Formula  System  Method  Remark  Result
amorphous oxide of Ga and Zn in the atomic ratio 1:2  Zn atom (bonded to 4 O; 3.47 Å from the defect) at an O vacancy holding one H (charge -1; as H on metal; the missing O was bonded to 1 Ga and 2 Zn; nearest metals Zn at 1.4 Å, Ga at 1.6 Å, Zn at 2.3 Å, Zn at 3.2 Å and Zn at 3.3 Å)  r2SCAN meta-GGA  not checked against measurements; a learned potential made the glass; metals trap two of the electrons, and in HSE06 such forms are almost never as stable as charge +1; without the cell's charged background, about 0.2 eV higher per unit of positive charge; with the core hole its sign may differ  initial-state Zn 1s binding-energy shift (relative to its element's mean in the defect-free film) 0.15 eV; initial-state Zn 1s binding-energy shift (relative to the same atom without the defect) -0.17 eV
amorphous mixed oxide of indium, gallium and zinc in the atomic proportions 1:2:1  Zn atom (bonded to 4 O; 2.84 Å from the defect) at interstitial H (charge +1; as a hydroxyl; nearest metals Zn at 2.4 Å, Ga at 2.5 Å, In at 2.7 Å, Zn at 2.8 Å and Zn at 2.9 Å)  r2SCAN meta-GGA  not checked against measurements; a learned potential made the glass; without the cell's charged background, about 0.2 eV higher per unit of positive charge; with the core hole its sign may differ  initial-state Zn 1s binding-energy shift (relative to its element's mean in the defect-free film) 0.29 eV; initial-state Zn 1s binding-energy shift (relative to the same atom without the defect) 0.18 eV
amorphous In-Zn oxide (In:Zn = 1:3)  Zn atom (neighbours O at 1.87, 1.92, 2.03 and 2.48 Å; nearest metal In at 2.77 Å; 2.54 Å from the defect) at an O vacancy (charge +2; the missing O was bonded to 4 Zn; nearest metals Zn at 2.2 Å, Zn at 2.4 Å, Zn at 2.5 Å, Zn at 2.8 Å and Zn at 3.5 Å)  r2SCAN meta-GGA  not checked against measurements; a learned potential made the glass; without the cell's charged background, about 0.2 eV higher per unit of positive charge; with the core hole its sign may differ  initial-state Zn 1s binding-energy shift (relative to its element's mean in the defect-free film) 0.97 eV; initial-state Zn 1s binding-energy shift (relative to the same atom without the defect) 0.99 eV
amorphous mixed oxide of indium, gallium and zinc in the atomic proportions 1:1:2  Zn atom (neighbours O at 1.83, 1.93 and 2.02 Å; nearest metal In at 3.19 Å; 2.32 Å from the defect) at an O vacancy (charge +2; the missing O was bonded to 2 In and 2 Zn; nearest metals Zn at 2.3 Å, In at 2.3 Å, In at 2.3 Å, Zn at 2.8 Å and Zn at 3.2 Å)  r2SCAN meta-GGA  not checked against measurements; a learned potential made the glass; without the cell's charged background, about 0.2 eV higher per unit of positive charge; with the core hole its sign may differ  initial-state Zn 1s binding-energy shift (relative to its element's mean in the defect-free film) 1.18 eV; initial-state Zn 1s binding-energy shift (relative to the same atom without the defect) 1.34 eV
amorphous oxide of Ga and Zn in the atomic ratio 1:5  Zn atom (bonded to 4 O; 2.44 Å from the defect) (the lower in shift of 2 such) at interstitial H (charge +1; as a hydroxyl; nearest metals Zn at 2.4 Å, Zn at 2.4 Å, Zn at 2.5 Å, Zn at 2.6 Å and Zn at 2.8 Å)  r2SCAN meta-GGA  not checked against measurements; a learned potential made the glass; includes a lasting rearrangement of the glass; without the cell's charged background, about 0.2 eV higher per unit of positive charge; with the core hole its sign may differ  initial-state Zn 1s binding-energy shift (relative to its element's mean in the defect-free film) -0.19 eV; initial-state Zn 1s binding-energy shift (relative to the same atom without the defect) -0.23 eV
amorphous In-Zn oxide (In:Zn = 1:5)  Zn atom (bonded to 3 O; to 4 O without the defect; 2.35 Å from the defect) at an O vacancy with one H 2.3 Å away (charge -1; as H on metal; the missing O was bonded to 1 In and 4 Zn; the metals nearest to the vacant site are Zn at 1.5 Å, Zn at 1.7 Å, Zn at 2.0 Å, Zn at 2.4 Å and In at 2.4 Å)  r2SCAN meta-GGA  not checked against measurements; a learned potential made the glass; it may ionize in a larger cell; metals trap two of the electrons, and in HSE06 such forms are almost never as stable as charge +1; without the cell's charged background, about 0.2 eV higher per unit of positive charge; with the core hole its sign may differ  initial-state Zn 1s binding-energy shift (relative to its element's mean in the defect-free film) 0.66 eV; initial-state Zn 1s binding-energy shift (relative to the same atom without the defect) 0.62 eV
amorphous In-Zn oxide (In:Zn = 1:2)  Zn atom (bonded to 5 O; 3.53 Å from the defect) at an O vacancy (charge 0; the missing O was bonded to 3 In and 2 Zn; nearest metals Zn at 1.6 Å, In at 1.9 Å, In at 2.4 Å, Zn at 2.4 Å and In at 2.7 Å)  r2SCAN meta-GGA  not checked against measurements; a learned potential made the glass; includes a lasting rearrangement of the glass; with the core hole its sign may differ  initial-state Zn 1s binding-energy shift (relative to its element's mean in the defect-free film) -0.42 eV; initial-state Zn 1s binding-energy shift (relative to the same atom without the defect) 0.08 eV
amorphous mixed oxide of indium, gallium and zinc in the atomic proportions 2:1:2  Zn atom (neighbours O at 1.92, 1.96 and 1.97 Å; H at 1.87 Å; nearest metal In at 2.96 Å; 1.87 Å from the defect) at an O vacancy holding one H (charge +1; as H on metal; the missing O was bonded to 2 In and 1 Zn; nearest metals In at 2.0 Å, Zn at 2.1 Å, In at 2.1 Å, Zn at 2.9 Å and Ga at 3.6 Å)  r2SCAN meta-GGA  not checked against measurements; a learned potential made the glass; without the cell's charged background, about 0.2 eV higher per unit of positive charge; with the core hole its sign may differ  initial-state Zn 1s binding-energy shift (relative to its element's mean in the defect-free film) 0.80 eV; initial-state Zn 1s binding-energy shift (relative to the same atom without the defect) 0.97 eV
amorphous mixed oxide of indium, gallium and zinc in the atomic proportions 1:3:6  Zn atom (bonded to 4 O; 2.10 Å from the defect) at an O vacancy (charge +2; the missing O was bonded to 2 Ga and 2 Zn; nearest metals Zn at 2.1 Å, Ga at 2.5 Å, Zn at 2.5 Å, Ga at 3.3 Å and Ga at 3.3 Å)  r2SCAN meta-GGA  not checked against measurements; a learned potential made the glass; includes a lasting rearrangement of the glass; without the cell's charged background, about 0.2 eV higher per unit of positive charge; with the core hole its sign may differ  initial-state Zn 1s binding-energy shift (relative to its element's mean in the defect-free film) 0.30 eV; initial-state Zn 1s binding-energy shift (relative to the same atom without the defect) 0.04 eV
amorphous oxide of In and Zn in the atomic ratio 2:1  Zn atom (bonded to 4 O; 3.93 Å from the defect) at an O vacancy (charge +2; the missing O was bonded to 3 In; nearest metals In at 1.9 Å, In at 2.2 Å, In at 2.5 Å, In at 3.0 Å and In at 3.2 Å)  r2SCAN meta-GGA  not checked against measurements; a learned potential made the glass; without the cell's charged background, about 0.2 eV higher per unit of positive charge; with the core hole its sign may differ  initial-state Zn 1s binding-energy shift (relative to its element's mean in the defect-free film) -0.04 eV; initial-state Zn 1s binding-energy shift (relative to the same atom without the defect) 0.09 eV
amorphous In-Ga-Zn oxide (In:Ga:Zn = 4:1:1)  Zn atom (neighbours O at 1.90, 1.98 and 2.12 Å; H at 1.75 Å; nearest metal In at 3.04 Å; 1.75 Å from the defect) at interstitial H (charge -1; as H on metal; nearest metals Zn at 1.8 Å, In at 1.8 Å, Zn at 3.2 Å, Ga at 3.4 Å and Ga at 3.7 Å)  r2SCAN meta-GGA  not checked against measurements; a learned potential made the glass; usually not the lowest form at this charge; includes a lasting rearrangement of the glass; without the cell's charged background, about 0.2 eV higher per unit of positive charge; with the core hole its sign may differ  initial-state Zn 1s binding-energy shift (relative to its element's mean in the defect-free film) 0.25 eV; initial-state Zn 1s binding-energy shift (relative to the same atom without the defect) 0.57 eV
amorphous mixed oxide of indium, gallium and zinc in the atomic proportions 5:1:6  Zn atom (bonded to 5 O; 3.64 Å from the defect) at an O vacancy with one H 2.0 Å away (charge -1; as H on metal; the missing O was bonded to 1 In, 1 Ga and 1 Zn; the metals nearest to the vacant site are Zn at 1.6 Å, Ga at 1.7 Å, In at 2.3 Å, Zn at 3.4 Å and In at 3.4 Å)  r2SCAN meta-GGA  not checked against measurements; a learned potential made the glass; it may ionize in a larger cell; metals trap two of the electrons, and in HSE06 such forms are almost never as stable as charge +1; without the cell's charged background, about 0.2 eV higher per unit of positive charge; with the core hole its sign may differ  initial-state Zn 1s binding-energy shift (relative to its element's mean in the defect-free film) -0.04 eV; initial-state Zn 1s binding-energy shift (relative to the same atom without the defect) -0.02 eV
amorphous In-Ga-Zn oxide (In:Ga:Zn = 5:1:3)  Zn atom (bonded to 4 O; 3.01 Å from the defect) at interstitial H (charge -1; as a hydroxyl; nearest metals Zn at 2.3 Å, In at 2.6 Å, Ga at 2.8 Å, In at 2.9 Å and Zn at 3.0 Å)  r2SCAN meta-GGA  not checked against measurements; a learned potential made the glass; it may ionize in a larger cell; metals trap two of the electrons, and in HSE06 such forms are almost never as stable as charge +1; without the cell's charged background, about 0.2 eV higher per unit of positive charge; with the core hole its sign may differ  initial-state Zn 1s binding-energy shift (relative to its element's mean in the defect-free film) 0.15 eV; initial-state Zn 1s binding-energy shift (relative to the same atom without the defect) 0.12 eV
amorphous In-Ga-Zn oxide (In:Ga:Zn = 1:4:1)  Zn atom (neighbours O at 1.91, 1.96, 2.02 and 2.08 Å; nearest metal Ga at 2.80 Å), defect-free, quenched sample 7  r2SCAN meta-GGA  not checked against measurements; a learned potential made the glass  initial-state Zn 1s binding-energy shift (relative to its element's mean in the defect-free film) 0.28 eV
amorphous mixed oxide of indium, gallium and zinc in the atomic proportions 2:3:1  Zn atom (bonded to 4 O; 3.12 Å from the defect) at interstitial H (charge -1; as a hydroxyl; nearest metals In at 2.3 Å, Ga at 2.5 Å, Ga at 2.6 Å, Ga at 2.7 Å and Zn at 3.0 Å)  r2SCAN meta-GGA  not checked against measurements; a learned potential made the glass; metals trap two of the electrons, and in HSE06 such forms are almost never as stable as charge +1; includes a lasting rearrangement of the glass; without the cell's charged background, about 0.2 eV higher per unit of positive charge; with the core hole its sign may differ  initial-state Zn 1s binding-energy shift (relative to its element's mean in the defect-free film) 0.35 eV; initial-state Zn 1s binding-energy shift (relative to the same atom without the defect) 0.27 eV
amorphous mixed oxide of indium, gallium and zinc in the atomic proportions 2:1:3  Zn atom (bonded to 4 O; 2.66 Å from the defect) at an O vacancy holding two H (charge 0; as two H on metals; the missing O was bonded to 4 In; nearest metals In at 2.2 Å, In at 2.3 Å, In at 2.4 Å, In at 2.8 Å and Zn at 3.0 Å)  r2SCAN meta-GGA  not checked against measurements; a learned potential made the glass; with the core hole its sign may differ  initial-state Zn 1s binding-energy shift (relative to its element's mean in the defect-free film) -0.06 eV; initial-state Zn 1s binding-energy shift (relative to the same atom without the defect) -0.06 eV
amorphous oxide of Ga and Zn in the atomic ratio 5:1  Zn atom (bonded to 5 O; to 4 O without the defect; 2.50 Å from the defect) at interstitial H (charge -1; as a hydroxyl; nearest metals Zn at 2.5 Å, Ga at 2.5 Å, Ga at 2.6 Å, Ga at 2.6 Å and Ga at 2.8 Å)  r2SCAN meta-GGA  not checked against measurements; a learned potential made the glass; metals trap two of the electrons; without the cell's charged background, about 0.2 eV higher per unit of positive charge; with the core hole its sign may differ  initial-state Zn 1s binding-energy shift (relative to its element's mean in the defect-free film) -0.15 eV; initial-state Zn 1s binding-energy shift (relative to the same atom without the defect) -0.56 eV
amorphous oxide of Ga and Zn in the atomic ratio 1:1  Zn atom (with a share of the trapped electrons; neighbours O at 1.95, 1.96 and 2.50 Å; nearest metal Ga at 2.34 Å; 2.27 Å from the defect) at interstitial H (charge -1; as a hydroxyl; nearest metals Zn at 2.2 Å, Zn at 2.3 Å, Zn at 2.4 Å, Zn at 2.5 Å and Zn at 2.8 Å)  r2SCAN meta-GGA  not checked against measurements; a learned potential made the glass; metals trap two of the electrons; includes a lasting rearrangement of the glass; without the cell's charged background, about 0.2 eV higher per unit of positive charge; with the core hole its sign may differ  initial-state Zn 1s binding-energy shift (relative to its element's mean in the defect-free film) 0.87 eV; initial-state Zn 1s binding-energy shift (relative to the same atom without the defect) 0.84 eV
amorphous oxide of Ga and Zn in the atomic ratio 2:1  Zn atom (bonded to 5 O; to 4 O without the defect; 3.29 Å from the defect) at an O vacancy holding two H (charge 0; as two H on metals; the missing O was bonded to 2 Ga and 2 Zn; nearest metals Ga at 2.2 Å, Ga at 2.4 Å, Zn at 2.5 Å, Zn at 2.6 Å and Ga at 3.6 Å)  r2SCAN meta-GGA  not checked against measurements; a learned potential made the glass; with the core hole its sign may differ  initial-state Zn 1s binding-energy shift (relative to its element's mean in the defect-free film) -0.30 eV; initial-state Zn 1s binding-energy shift (relative to the same atom without the defect) 0.24 eV